crystal, case, method, remark, result
"fluorinated monoclinic HfO2(-111), with 18.3 F per nm²", "ligand transfer F* + SiCl4 → Cl* + SiFCl3, which hands Cl to a top Hf atom (originally bonded to 5 F and 3 O; already with 1 Cl in place of as many F), 1.31 nm² cell", RPBE//r²SCAN+rVV10, "not checked against measurements; the starting surface has a lower form; the surface is metastable, as it has a lower form", "reactant adsorption energy before reaction (negative means binding) 0.35 eV; overall reaction energy, separated reactants to separated products 1.23 eV; ΔE from separated reactants to adsorbed products, prior to desorption 1.95 eV; product desorption energy -0.72 eV"
(0001)-oriented β-Si3N4 covered by NH2 and NH species at respective areal densities of 6.0 and 6.0 per nm², "etch step (*N)2(*NH)Ge(NH2) + HF(g) → (*N)2(*NH)GeF + NH3(g) (HF replacing NH2; Ge in place of the reacting Si atom), computational cell spanning 1.50 nm² in the surface plane", HSE06-D3(BJ)//r²SCAN+rVV10, not checked against measurements, E_ads of the reactant (negative if bound) -0.74 eV; overall reaction energy (isolated reactants to isolated products) -0.53 eV; reaction energy before product desorption (relative to isolated reactants) -0.86 eV; desorption energy of the gas-phase product 0.32 eV
otherwise H-covered Si(001)-2×1 with unrebonded SB steps, "reaction C2H2(g) → C2H2* (addition to dangling bonds; one C atom bonds to each site) at two neighbouring atoms of a step's edge (bare Si and bare Si), 4.73 nm² cell", rev-vdW-DF2//r²SCAN+rVV10, not checked against measurements; one of the step's bonds has already formed, reactant adsorption energy (negative if bound) -0.89 eV
otherwise H-covered Si(001)-2×1, "reaction SiH3Cl(g) → SiH3* + Cl* (dissociative adsorption; SiH3 goes to the Ge atom and Cl to the Si atom) at the two atoms of one dimer (bare Si and bare Ge), 2.36 nm² cell", r²SCAN+rVV10, not checked against measurements, "reactant adsorption energy (negative if bound) -0.43 eV; energy of reaction, from isolated reactants to product -2.19 eV"
hydroxylated alpha-Al2O3 (0001) surface with 15.3 bridging OH groups per square nanometre, "reaction O-H* + SiMe3(OMe) → O-SiMe3* + MeOH (first ligand exchange), cell cross-section 1.37 nm² parallel to the surface", rev-vdW-DF2//r²SCAN+rVV10, not checked against measurements, "reactant adsorption energy (negative if bound) -0.65 eV; reaction energy ΔE, separated reactants → separated products 1.50 eV; reaction energy at the most stable site found, from separated reactants to separated products 0.02 eV; energy of the adsorbed products relative to the separated reactants, before desorption 0.84 eV; desorption energy of the gaseous product 0.66 eV"
noncrystalline SiO2 surface with 4.1 OH per 100 Å², "etch step (*O)2SiF2 + CHF3(g) → (*O)SiF3 + *OCHF2 (CHF3 breaking the Si-O back bond; once the site has reacted with 1 HF), cleavage of the 1.61 Å bond of the Si initially coordinated by F at 1.57 and 1.58 Å and O at 1.60 and 1.61 Å, cell area 1.45 nm²", HSE06-D3(BJ)//r²SCAN+rVV10 with a ωB97M-V cluster correction, "not checked against measurements; one patch of a glass that a learned potential made; one site of one small amorphous model; the surface is metastable, as it has a lower form", E_ads of the reactant (negative if bound) -0.34 eV; ΔE_rxn from isolated reactants to product -0.32 eV
clean Si(001)-(2×1), "reaction Si2H6(g) → Si2H5* + H* (dissociative adsorption; Si2H5 goes to the P atom and H to the Si atom) at the two atoms of one dimer (bare Si and bare P), cell cross-section 2.36 nm² parallel to the surface", RPBE//r²SCAN+rVV10, not checked against measurements, "reactant adsorption energy (negative if bound) 0.12 eV; energy of reaction, from isolated reactants to product -0.86 eV"